{"formula": "gaseous Ta(NEt)Br3", "xc": "PBE0-D3(BJ)", "Ta-N distance (centre to ligand) [Å]": 1.735, "Ta-Br distance (centre to ligand) [Å]": 2.432, "intrinsic atomic orbital charge on the central Ta [e]": 1.14, "Bader charge on the central Ta [e]": 2.32}